DFT results

P at the Cu(111)/α-quartz SiO$_{2}$(0001) coincidence interface with O-terminated SiO$_{2}$, 1 solute per 0.66 nm², 4:1 surface unit cell match, twist angle 0°, SiO$_{2}$ strain 2.8% and 2.8%; PBEsol (remark: the same calculation in r2SCAN missed its lab check; an idealized interface, with no sites tried inside the SiO2; the conductor would break within itself first; the bare oxygen-rich face may have a lower form); Δ(2γ_int) per solute atom in the Rice-Wang model, solute on the Cu fracture surface (negative = embrittling) -0.40 eV
beta-Ga2O3 (C2/m), Sn on Ga's site, octahedral Ga site, charge +1; HSE06; on-site spring constant k$_{min}$ of tin in the most compliant direction 23.2 eV/Å²; Sn self-force constant in the principal direction of intermediate stiffness 30.3 eV/Å²; largest eigenvalue of the on-site force-constant matrix of Sn 33.8 eV/Å²
an O vacancy with added 2 H near the interface of amorphous HfO2 on amorphous InGa3Zn2O8, 5.8 Å into the amorphous HfO2 from interface 1; r²SCAN (remark: one site in one model; a lower structure may be missing; the passivant doesn't stay bonded at the defect; not checked against measurements); binding energy against dissociation into 2 free H atoms (positive = bound), at E$_{F}$ = E$_{V}$ of amorphous InGa$_{3}$Zn$_{2}$O$_{8}$ 9.34 eV; total energy gain from adding 2 free H atoms, with the Fermi level in the middle of the gap of amorphous InGa$_{3}$Zn$_{2}$O$_{8}$ 7.63 eV; total binding energy with respect to 2 isolated H atoms (positive = stable), Fermi level at the a-InGa$_{3}$Zn$_{2}$O$_{8}$ conduction band edge 5.93 eV
Ni(acac)2* on the Ni(111) surface, acac: acetylacetonate; RPBE//rev-vdW-DF2 (remark: the same calculation in rev-vdW-DF2 missed its lab check); surface binding energy of the adsorbate, E$_{b}$ (negative if bound) 1.53 eV; energy of formation from Ni(s), CH$_{4}$(g), H$_{2}$O(g) and H$_{2}$(g) 14.39 eV
zinc-blende aluminum monophosphide, interstitial iron atom; HSE06 (remark: a lower state may be missing; less sure for a partly filled d or f shell; this method missed its lab check); (+1/+2) CTL above the VBM 0.66 eV; (+1/+2) CTL below the CBM 1.63 eV; (0/+1) CTL above the VBM 2.09 eV; (0/+1) CTL below the CBM 0.20 eV
hydroxylated monoclinic ZrO2(-111), with 4.5 bridging OH per nm², reaction O-H* + HfCl4 → O-HfCl3* + HCl at a full inhibitor layer of aniline (bound by aniline + OH* → C6H6N* + H2O; 2.3 per nm²), 1.33 nm² cell; HSE06-D3(BJ)//r²SCAN+rVV10 (remark: not checked against measurements; the separated products may be too high); net reaction energy with reactants and products at infinite separation -1.58 eV
gaseous Pt(CO)2(CNMe), name: dicarbonyl(methyl isocyanide)platinum; ωB97M-V without VV10//ωB97X-D3(BJ) (remark: not checked against measurements); mean static electronic polarisability 15.5 Å^3
a-InGaZnO (In:Ga:Zn = 5:1:6), Zn atom (bonded to 4 O at 1.94 to 2.02 Å) (the higher in coupling of 2 such), no defects, quench #2; HSE06 on r²SCAN geometries (remark: such values missed their lab check; a learned potential made the glass); ⁶⁷Zn C_Q 31.4 MHz
Ir(111) surface, no adsorbates or surface termination groups, reaction NMe2* + H* → HNMe2 (ligand's removal by adsorbed hydrogen; following HNMe2 → NMe2* + H*), surface supercell of 1.02 nm²; r²SCAN+rVV10; net Bader charge of the reacting N atom at the saddle point -0.99 e; net Bader charge of the reacting H atom at the saddle point 0.09 e
4H-carborundum (No. 186), complex of a nitrogen atom occupying a carbon lattice site and a vacancy on the carbon sublattice, 4H phase, -1 charge state, occupying two C sites, one coordinated by 4 Si at 1.89 Å and the other by 4 Si at 1.88–1.90 Å; r²SCAN (remark: such values missed their lab check); initial-state C 1s core-level binding-energy shift relative to the perfect crystal, averaged over 2 atoms 2.7 Å from the defect center -0.49 eV; initial-state C 1s core-level binding-energy shift relative to the perfect crystal, averaged over 2 atoms 3.6 Å from the defect center -0.62 eV; initial-state C 1s BE shift vs. pristine bulk (one atom, 3.8 Å from defect center) -0.35 eV; initial-state C 1s core-level binding-energy shift relative to the perfect crystal, averaged over 2 atoms 4.0 Å from the defect center -0.11 eV; initial-state C 1s core-level binding-energy shift relative to the perfect crystal, averaged over 2 atoms 4.3 Å from the defect center -0.59 eV; initial-state C 1s core-level binding-energy shift relative to the perfect crystal, averaged over 2 atoms 4.4 Å from the defect center -0.29 eV
Al$_{3}$Sc (scandium trialuminide) (No. 221), exactly stoichiometric; RPBE + transition-state theory with r²SCAN vibrations (remark: the same calculation in r2SCAN missed its lab check on diffusion in compounds; a lower path may exist); Arrhenius activation energy of the Al net-transport diffusion coefficient (not the tracer one) at 300 °C 1.98 eV; log10 D_Al (cm²/s) at 100 °C, net transport, not tracer -28.3; log10 D_Al (cm²/s) at 300 °C, net transport, not tracer -18.9; log10 D_Al (cm²/s) at 400 °C, net transport, not tracer -16.3
wurtzite GaN (P63mc), vacancy of Ga next to interstitial H, net spin 1 μB at charge -1 and 0 μB at charge -2; r²SCAN + one-dimensional multiphonon theory with HSE06 coupling (remark: other routes probably dominate; depends on where the coupling is taken; such values missed their lab check badly, and real capture can be far faster); electron capture cross-section σ$_{n}$ at 300 K via direct multiphonon emission, defect charge q = -1 before capture 2.3e-20 cm²
Cu (Fm-3m), Zr-O pair (Zr on Cu's site and interstitial O), 108-site supercell, 1.97 Å apart, sharing 4 host neighbours, O beside 5 Cu; r²SCAN; relaxation volume change ΔV$_{rel}$ on pairing 0.6 Å^3; largest shift in position of any host atom 0.24 Å; partial charge on zirconium from Bader analysis 1.68 e; minimum Zr-Cu distance 2.60 Å; offset Δr(Zr) from the lattice site 0.12 Å; partial charge on oxygen from Bader analysis -1.20 e
amorphous In-Ga-Zn oxide (In:Ga:Zn = 1:3:6), Ga atom (with a share of the trapped electrons; neighbours O at 1.88, 1.88 and 1.91 Å; nearest metal Ga at 2.53 Å; 1.62 Å from the defect) at an O vacancy (charge 0; the missing O was bonded to 1 In, 2 Ga and 1 Zn; nearest metals Ga at 1.6 Å, Ga at 1.7 Å, Zn at 1.8 Å, In at 2.8 Å and Ga at 3.2 Å); LAK ΔSCF on r²SCAN geometries (remark: not checked against measurements; a learned potential made the glass); E$_{B}$(Ga 2p) − ⟨E$_{B}$(Ga 2p, defect-free film)⟩ 0.09 eV
gaseous Ge(NHMe)4⁺, doublet, cation of: tetrakis(methylamino)germane; ωB97X-D3(BJ); Hirshfeld atomic charge of Ge 0.60 e; least positive Hirshfeld charge on one methylamido ligand -0.01 e; most positive Hirshfeld charge on one methylamido ligand 0.41 e; Hirshfeld spin density on Ge 0.02; lowest Hirshfeld spin population on one methylamido ligand 0.00; highest Hirshfeld spin population on one methylamido ligand 0.90
amorphous InGaZnO$_{4}$ with a low mass density of 4.75 g cm⁻³, O atom (of a hydroxyl; neighbours In at 2.12 Å (which has 5 O), In at 2.40 Å (5 O); H at 0.979 Å; 0.98 Å from the defect) at interstitial H (charge +1; as a hydroxyl; nearest metals In at 2.6 Å, In at 2.6 Å, In at 3.0 Å, Ga at 3.0 Å and Zn at 3.3 Å); LAK ΔSCF on r²SCAN geometries (remark: a learned potential made the glass; without the cell's charged background, about 0.2 eV higher per unit of positive charge); E$_{B}$(O 1s) − ⟨E$_{B}$(O 1s, defect-free film)⟩ 1.52 eV
coherent interface of Cu(111) with Ru(0001), 1:1 coincidence cell, rotation angle 0°, Ru strained by -6.5% and -6.5%; r²SCAN (remark: not checked against measurements; an idealized interface; the partner is strained, as a thick film wouldn't be; a lower structure may exist; the partner has distorted); work of cleaving inside the Cu, leaving its interfacial layer attached 2.98 J/m^2
clean C54-TiSi$_{2}$(001) slab, surface Ti atom (bonded to H and 8 Si, and to C and Mg of the adsorbate; level with the adsorbate-free surface's top heavy atom) beside intact adsorbed MgCp2, θ = 0.64 nm⁻²; r²SCAN on r²SCAN+rVV10 geometries (remark: the thin slab distorts; the surface is metastable, as it has a lower form; partly dissociated, with a bond stretched by over 18%); ground-state q$_{Bader}$(Ti) 1.29 e; final-state Bader charge of Ti, including the core-hole charge 0.88 e
clean α-Al$_{2}$O$_{3}$(0001), Si atom (in C2H7Si; bonded to H and 2 C, and to O of the surface) of reacted SiHMe3 (split into C2H7Si (on Al and O) and CH3 (on Al)), θ = 0.73 nm⁻²; PBEsol ΔSCF on r²SCAN+rVV10 geometries (remark: its lab check passed, but had no case like this; other products may be lower); Si 2p3/2 BE (vs. E$_{vac}$ of the adsorbate-free surface, one-point calibration to experiment) 106.75 eV
Ge(111) surface with each topmost Ge atom bonded to one H atom, etch step (*Ge)3GeH + H2O(g) → (*Ge)2GeH(OH) + *GeH (H2O breaking the Ge-Ge back bond), in-plane cell area of 1.25 nm²; r²SCAN+rVV10 (remark: not checked against measurements); E$_{ads}$ = E(surface + reactant) − E(surface) − E(reactant) -0.12 eV; product energy minus the sum of the isolated reactant energies 0.90 eV
isolated system of one neutral sodium atom and one neutral silicon atom, pair energy minus the sum of the isolated-atom energies, lowest state found; scalar-relativistic Hartree-Fock (remark: not checked against measurements); interatomic potential energy U(r) at r = 2.4 Å -0.674 eV
HfO$_{2}$ (hafnium(IV) oxide) (No. 14), baddeleyite form, lattice parameters a < b < c, monoclinic angle β = 100°, under (110)[001] shear stress only; PBEsol (remark: not checked against measurements); engineering shear strain γ$_{m}$ corresponding to the stress maximum 15.8 %
gaseous (diethylamino)trimethylsilane (SiMe3(NEt2)), C atom (bonded to 3 H and Si; one of 3 alike), isolated molecule; r²SCAN+rVV10; C–H bond length 1.09 Å; C–Si bond length 1.87 Å
CO⁺ + Fe(CO)$_{3}$(NH$_{3}$) + 2e⁻ fragmentation channel of gas-phase Fe(CO)$_{4}$(NH$_{3}$) under electron impact; r²SCAN-D4//ωB97X-D3(BJ) (remark: not checked against measurements; the double hybrid and the other functionals disagree); thermodynamic threshold (T = 0 K) 15.30 eV
amorphous SiO2 with 4.1 OH per nm², reaction O-H* + Mo(PhEt)2 → O-Mo(PhEt)(PhEt·H)* (Mo(PhEt)2 = bis(ethylbenzene)molybdenum) at a full inhibitor layer of (dimethylamino)trimethylsilane (bound by SiMe3(NMe2) + H* → SiC3H9* + C2H7N; 2.8 per nm²), 1.45 nm² cell; HSE06-D3(BJ)//r²SCAN+rVV10 (remark: not checked against measurements; a spectator ligand has slipped on or left its metal; one patch of a glass that a learned potential made; the slab has a lower form); energy of the adsorbed products relative to the separated reactants 2.70 eV
isolated system of one neutral gallium atom and one neutral ruthenium atom, sign convention: + for a positive Ru end, state: lowest found; scalar-relativistic r²SCAN; dipole moment function μ(R) at R = 2.2 Å 0.95 D
atomic F on Mo(321); rev-vdW-DF2 (remark: this method missed its lab check on binding energies); harmonic free energy of adsorption at 10 Pa and 200 °C -4.79 eV; harmonic free energy of adsorption at 10 Pa and 300 °C -4.58 eV; harmonic free energy of adsorption at 10 Pa and 400 °C -4.37 eV
gas-phase reaction RhCl3 → RhCl2 + Cl; r²SCAN-D4//PBE0-D3(BJ) (remark: not checked against measurements; a ground state's spin is unsure); bond dissociation enthalpy (BDE) at 298 K 231.6 kJ mol⁻¹
coherently strained Rh on Ni(100); PBEsol (remark: the same calculation in r2SCAN+rVV10 missed its lab check on wetting; the program warned about an electronic state); per-atom energy of added monolayer 3 with the unstrained bulk metal as zero 0.34 eV; energy cost per atom of placing the first monolayer in the second layer, with the substrate's top layer above it 0.12 eV
near-interfacial V_O in an amorphous HfO$_{2}$/In$_{2}$O$_{3}$ bilayer, both layers amorphous, 0.6 Å into the amorphous In2O3 from interface 1, total charge +1, reaction: H in the O vacancy → the vacancy + H on a nearby anion; r²SCAN (remark: one path at one site in one model; the products have a lower arrangement; not checked against measurements); reverse reaction barrier 1.17 eV; reaction energy, ΔE -0.05 eV
SiCl$_{3}$OC(CH$_{3}$)(CHC(CH$_{3}$)(O))* → SiCl$_{2}$OC(CH$_{3}$)(CHC(CH$_{3}$)(O))* + Cl* on the Si-terminated IrSi(011) surface (b < a < c); optB88-vdW//rev-vdW-DF2 (remark: the same calculation in rev-vdW-DF2 missed its lab check; a lower, chelated state may have been missed); barrier height from the adsorbed reactant to the transition state 0.80 eV
AlN (wurtzite), Dy content 16.7% of cation sites, stress-free, single Al$_{40}$Dy$_{8}$N$_{48}$ special quasirandom structure, lowest-barrier path found without constraints for polarization reversal in 48 formula units; r²SCAN+rVV10 (remark: not checked against measurements); ΔE$_{sw}$ (switching barrier) 65.9 meV per formula unit